Relaxed structures from a DFT study of a regular O atom near the interface of amorphous Al2O3 on SnO(001)

They can include metastable forms and reference structures, such as a clean host or a free molecule. Learned potentials proposed many of the starting structures, and made any amorphous part.

A reaction's end (Al50HO123Sn48, charge +1), relaxed in HSE06+D3(BJ):
222
Lattice="10.7281 0 0 0 10.7281 0 0 0 28.4067" pbc="T T T"
Sn 7.1 1.975 1.711
Sn 4.53 4.678 1.685
Sn 9.921 4.747 1.7
Sn 7.154 7.392 1.712
Sn 1.746 2.095 1.76
Sn 9.698 10.151 1.77
Sn 4.31 10.056 1.899
Sn 1.798 7.555 1.986
O 8.545 3.364 2.744
O 8.586 6.05 2.849
O 3.205 6.155 2.768
O 5.666 0.615 2.888
O 0.312 0.797 2.873
O 5.86 3.294 2.914
O 3.183 3.436 2.921
O 5.897 5.977 2.859
O 0.555 6.183 2.905
O 5.706 8.661 2.855
O 8.4 8.735 2.943
O 0.35 8.85 2.942
O 2.98 0.748 2.982
O 8.343 0.697 2.985
O 0.485 3.482 2.981
O 3.025 8.781 3.179
Sn 9.77 2.102 4.042
Sn 7.228 4.667 3.983
Sn 4.446 2.054 4.073
Sn 1.857 4.761 4.052
Sn 4.526 7.318 4.07
Sn 9.78 7.421 4.063
Sn 7.047 10.05 4.073
Sn 1.631 10.21 4.152
Sn 7.132 1.943 6.534
Sn 1.77 2.003 6.549
Sn 4.56 4.638 6.538
Sn 9.924 4.656 6.532
Sn 7.18 7.312 6.54
Sn 1.816 7.365 6.541
Sn 4.384 10.001 6.545
Sn 9.745 10.015 6.547
O 5.716 0.591 7.645
O 0.355 0.654 7.624
O 8.559 3.286 7.605
O 3.231 6.006 7.624
O 8.595 5.973 7.648
O 5.757 8.638 7.622
O 0.387 8.697 7.642
O 3.03 0.639 7.69
O 8.395 0.605 7.717
O 0.504 3.335 7.741
O 3.193 3.321 7.652
O 5.875 3.275 7.721
O 0.557 6.014 7.686
O 5.918 5.955 7.698
O 8.441 8.649 7.728
O 3.081 8.682 7.759
Sn 4.457 1.949 8.818
Sn 9.815 1.961 8.806
Sn 7.247 4.617 8.807
Sn 1.881 4.67 8.813
Sn 4.502 7.312 8.815
Sn 9.864 7.322 8.817
Sn 1.707 10.028 8.819
Sn 7.066 9.983 8.82
Sn 9.961 4.488 11.237
Sn 1.794 1.852 11.252
Sn 7.135 1.863 11.316
Sn 4.645 4.57 11.271
Sn 1.919 7.27 11.287
Sn 7.163 7.267 11.3
Sn 4.387 9.934 11.349
Sn 9.741 9.949 11.293
O 0.333 0.543 12.346
O 3.259 3.205 12.292
O 8.672 5.873 12.338
O 8.601 3.187 12.366
O 0.627 5.896 12.4
O 3.305 5.908 12.372
O 0.387 8.564 12.379
O 5.785 8.605 12.423
O 5.7 0.55 12.454
O 8.367 0.484 12.48
O 3.011 0.55 12.494
O 0.558 3.203 12.457
O 5.917 3.231 12.527
O 5.995 5.904 12.473
O 8.468 8.517 12.588
O 3.089 8.59 12.586
Sn 9.914 7.182 13.354
Sn 1.978 4.506 13.494
Sn 4.449 1.911 13.622
Sn 9.86 1.885 13.6
Sn 7.296 4.542 13.602
Sn 7.059 9.933 13.636
Sn 1.696 9.961 13.637
Sn 4.53 7.226 13.66
O 10.495 4.537 15.632
Al 10.409 6.497 15.876
O 1.513 6.238 16.065
O 3.082 8.78 16.421
Al 1.377 4.515 16.533
O 0.105 8.175 16.661
O 8.956 6.031 16.918
Al 1.878 7.7 16.948
O 2.584 3.448 17.015
Al 9.549 4.361 17.112
O 8.885 0.02 17.308
O 0.557 1.585 17.321
O 8.647 2.952 17.595
Al 9.868 9.267 17.632
Al 3.865 9.758 17.586
O 5.82 4.008 17.67
Al 2.181 1.978 17.805
O 3.381 0.674 17.899
Al 9.694 1.493 17.885
O 8.311 8.515 17.964
O 5.653 9.382 17.974
O 0.3 4.687 18.064
Al 7.335 10.189 18.178
Al 6.969 2.951 18.377
Al 8.365 6.823 18.374
O 4.377 6.664 18.484
O 1.736 7.083 18.65
O 6.713 1.208 18.701
O 6.766 6.605 18.907
Al 5.738 5.117 19.007
Al 5.547 7.875 18.96
O 3.053 9.294 19.105
O 10.705 9.406 19.203
Al 0.498 5.904 19.36
O 9.586 1.201 19.605
O 9.463 6.174 19.585
O 2.206 1.93 19.673
Al 3.234 6.149 19.68
Al 3.016 0.261 19.802
O 7.074 4.051 19.808
Al 1.57 8.566 19.915
O 7.676 10.088 19.964
O 1.885 5.013 20.218
O 4.557 5.118 20.412
Al 9.534 10.059 20.437
Al 6.423 0.749 20.459
O 4.559 0.564 20.644
O 5.685 8.363 20.691
Al 2.097 3.29 20.798
O 0.544 7.268 20.772
O 2.997 7.327 21.034
Al 9.99 1.994 21.067
O 1.884 9.978 21.078
O 8.938 8.449 21.305
O 6.249 2.258 21.428
Al 9.421 6.667 21.353
Al 7.225 8.975 21.511
O 0.573 3.033 21.588
Al 7.25 3.85 21.563
O 10.067 0.374 21.825
O 3.559 3.144 21.798
O 8.852 3.116 21.815
Al 4.62 1.769 21.949
O 7.881 5.774 21.897
Al 4.465 7.888 21.893
Al 1.502 6.389 22.029
O 6.845 10.642 22.093
Al 4.346 4.816 22.194
O 10.59 5.566 22.336
O 4.992 6.458 22.713
Al 2.1 9.445 22.72
Al 10.112 3.884 22.887
O 2.638 5.263 22.896
O 3.857 9.177 22.948
O 6.014 4.288 22.994
Al 6.732 6.316 23.118
O 6.896 8.204 23.075
O 1.506 7.806 23.215
Al 10.513 0.536 23.528
O 4.377 1.042 23.539
Al 7.391 0.572 23.587
O 1.368 10.56 23.846
O 10.512 2.255 23.917
O 7.3 2.225 24.105
O 8.953 10.651 24.107
O 9.132 4.356 24.319
Al 4.669 9.957 24.318
Al 5.876 3.306 24.639
O 4.005 3.627 24.633
Al 2.678 4.776 24.605
O 7.141 6.595 24.829
O 6.413 10.362 24.796
Al 1.466 7.324 24.881
Al 6.914 8.405 24.867
Al 3.741 1.808 25.065
O 1.09 4.279 25.188
O 5.127 8.379 25.244
Al 8.399 2.942 25.392
O 2.904 6.388 25.403
O 10.66 6.688 25.431
Al 0.504 2.533 25.538
O 3.586 10.555 25.607
O 2.102 1.809 25.691
Al 10.094 4.978 25.671
Al 1.711 0.007 25.812
O 1.415 8.848 25.778
O 5.296 1.992 25.859
O 6.989 3.976 25.867
Al 9.079 10.562 25.885
O 10.702 0.484 25.969
O 8.446 8.818 25.986
Al 7.054 5.654 26.314
Al 4.341 7.16 26.277
H 0.543 8.788 26.27
Al 6.326 0.705 26.393
O 8.026 1.147 26.404
O 9.866 3.278 26.422
Al 9.519 7.487 26.61
O 8.764 5.914 26.838
O 5.548 6.167 26.971
O 3.449 8.187 27.427
Al 3.916 9.949 27.353
O 10.714 8.248 27.632
O 5.542 10.464 27.554
O 2.156 10.339 27.664
Al 1.719 8.614 27.876

A reaction's end (Al50HO123Sn48, charge +1), relaxed in HSE06+D3(BJ):
222
Lattice="10.7281 0 0 0 10.7281 0 0 0 28.4067" pbc="T T T"
H 10.139 8.73 0.043
Sn 7.098 1.977 1.726
Sn 4.548 4.688 1.667
Sn 9.928 4.72 1.706
Sn 7.186 7.404 1.739
Sn 1.747 2.071 1.757
Sn 1.819 7.539 1.915
Sn 4.334 10.076 1.892
Sn 9.696 10.124 1.907
O 3.23 6.15 2.747
O 8.546 3.343 2.776
O 5.673 0.642 2.916
O 0.299 0.758 2.895
O 5.861 3.317 2.919
O 3.185 3.433 2.887
O 5.921 6 2.853
O 8.612 6.034 2.856
O 0.581 6.149 2.879
O 5.734 8.687 2.871
O 2.979 0.746 2.99
O 8.349 0.663 2.988
O 0.487 3.448 2.999
O 8.424 8.717 3.035
O 0.375 8.809 2.978
O 3.043 8.772 3.137
Sn 7.231 4.672 3.993
Sn 1.876 4.76 4.032
Sn 4.441 2.072 4.074
Sn 9.789 2.105 4.07
Sn 4.527 7.323 4.056
Sn 9.829 7.367 4.092
Sn 7.031 10.045 4.113
Sn 1.674 10.167 4.164
Sn 7.135 1.944 6.541
Sn 4.568 4.641 6.54
Sn 9.933 4.642 6.541
Sn 7.193 7.312 6.547
Sn 1.83 7.356 6.547
Sn 1.772 1.992 6.554
Sn 4.391 10.002 6.554
Sn 9.755 10 6.556
O 0.358 0.636 7.632
O 3.196 3.318 7.645
O 8.562 3.277 7.616
O 3.243 6.005 7.633
O 8.607 5.965 7.647
O 5.769 8.644 7.625
O 3.034 0.636 7.697
O 5.72 0.599 7.652
O 8.4 0.596 7.712
O 5.878 3.282 7.726
O 0.569 5.997 7.684
O 5.931 5.962 7.7
O 8.454 8.641 7.743
O 0.401 8.679 7.651
O 0.508 3.317 7.752
O 3.094 8.681 7.763
Sn 9.818 1.948 8.813
Sn 4.46 1.953 8.823
Sn 7.254 4.617 8.813
Sn 1.89 4.66 8.818
Sn 4.515 7.314 8.821
Sn 9.877 7.309 8.824
Sn 1.715 10.019 8.827
Sn 7.074 9.984 8.827
Sn 9.967 4.483 11.239
Sn 1.798 1.849 11.257
Sn 7.137 1.863 11.32
Sn 4.65 4.571 11.275
Sn 1.927 7.268 11.289
Sn 7.168 7.267 11.302
Sn 9.745 9.945 11.294
Sn 4.392 9.936 11.355
O 0.336 0.538 12.347
O 3.263 3.205 12.293
O 8.677 5.87 12.335
O 8.604 3.184 12.369
O 0.633 5.891 12.396
O 3.312 5.909 12.375
O 0.395 8.559 12.377
O 5.791 8.607 12.425
O 8.37 0.481 12.477
O 3.014 0.55 12.5
O 5.704 0.552 12.458
O 0.561 3.197 12.461
O 5.92 3.233 12.53
O 6.001 5.906 12.475
O 8.475 8.515 12.589
O 3.095 8.59 12.588
Sn 9.919 7.178 13.352
Sn 1.981 4.505 13.498
Sn 4.452 1.913 13.627
Sn 9.863 1.881 13.603
Sn 7.302 4.543 13.604
Sn 7.065 9.932 13.639
Sn 1.699 9.957 13.641
Sn 4.537 7.227 13.664
O 10.493 4.54 15.625
Al 10.409 6.499 15.875
O 1.512 6.238 16.064
O 3.078 8.78 16.412
Al 1.372 4.516 16.534
O 0.103 8.178 16.652
O 8.952 6.035 16.91
Al 1.875 7.701 16.947
O 2.579 3.446 17.006
Al 9.543 4.364 17.103
O 8.879 0.02 17.291
O 0.55 1.586 17.306
O 8.637 2.955 17.576
Al 9.865 9.269 17.622
Al 3.859 9.76 17.578
O 5.81 4.013 17.663
Al 2.173 1.976 17.796
O 3.374 0.675 17.887
Al 9.685 1.496 17.865
O 8.307 8.517 17.952
O 5.647 9.382 17.961
O 0.291 4.688 18.058
Al 7.329 10.191 18.164
Al 6.961 2.955 18.365
Al 8.361 6.826 18.367
O 4.367 6.665 18.479
O 1.726 7.089 18.648
O 6.705 1.212 18.686
O 6.759 6.608 18.895
Al 5.539 7.877 18.95
Al 5.732 5.12 19.002
O 3.047 9.296 19.097
O 10.702 9.41 19.193
Al 0.497 5.903 19.36
O 9.57 1.211 19.584
O 9.46 6.179 19.577
O 2.198 1.927 19.663
Al 3.23 6.151 19.682
Al 3.009 0.261 19.796
O 7.072 4.054 19.796
Al 1.567 8.565 19.913
O 7.67 10.091 19.948
O 1.886 5.008 20.198
Al 6.414 0.756 20.444
O 4.557 5.125 20.413
Al 9.528 10.062 20.422
O 4.553 0.57 20.632
O 5.677 8.368 20.677
Al 2.093 3.292 20.785
O 0.541 7.269 20.775
Al 9.98 2.005 21.044
O 2.989 7.333 21.032
O 1.881 9.979 21.075
Al 9.417 6.671 21.345
O 8.932 8.454 21.292
O 6.241 2.265 21.418
Al 7.219 8.983 21.491
O 0.564 3.04 21.567
Al 7.243 3.856 21.554
O 10.071 0.383 21.797
O 3.552 3.149 21.787
O 8.844 3.119 21.808
Al 4.613 1.774 21.941
O 7.874 5.778 21.885
Al 4.462 7.895 21.886
Al 1.489 6.401 22.052
O 6.842 10.65 22.074
Al 4.335 4.822 22.196
O 10.581 5.568 22.331
O 4.985 6.465 22.71
Al 2.094 9.44 22.717
Al 10.111 3.882 22.88
O 2.629 5.267 22.896
O 3.852 9.185 22.939
O 6.008 4.298 22.986
Al 6.725 6.321 23.103
O 6.886 8.211 23.051
O 1.498 7.812 23.227
Al 10.515 0.548 23.495
O 4.374 1.047 23.53
Al 7.382 0.592 23.565
O 1.345 10.538 23.847
O 10.518 2.26 23.901
O 7.291 2.24 24.094
O 8.951 10.675 24.073
O 9.142 4.365 24.316
Al 4.661 9.966 24.311
Al 5.861 3.315 24.634
O 3.996 3.632 24.627
Al 2.669 4.79 24.614
O 7.157 6.617 24.81
Al 6.904 8.424 24.836
O 6.415 10.371 24.778
Al 1.49 7.405 24.922
Al 3.73 1.8 25.065
O 1.095 4.259 25.206
O 5.13 8.386 25.224
Al 8.392 2.959 25.38
O 2.913 6.397 25.413
Al 0.496 2.496 25.544
O 10.71 6.674 25.459
O 3.604 10.571 25.609
O 2.094 1.778 25.675
Al 10.123 4.96 25.669
Al 9.084 10.591 25.843
Al 1.685 10.674 25.793
O 5.292 2.002 25.851
O 6.982 3.991 25.852
O 1.454 8.831 25.866
O 8.461 8.845 25.944
O 10.693 0.522 25.973
Al 7.062 5.669 26.293
Al 4.35 7.179 26.273
Al 6.325 0.716 26.374
O 8.023 1.157 26.385
O 9.858 3.273 26.417
Al 9.511 7.495 26.479
O 8.77 5.936 26.806
O 5.568 6.193 26.965
O 3.497 8.212 27.447
Al 3.927 9.98 27.355
Al 1.718 8.65 27.639
O 5.559 10.485 27.555
O 2.169 10.371 27.685
O 10.585 8.194 27.762
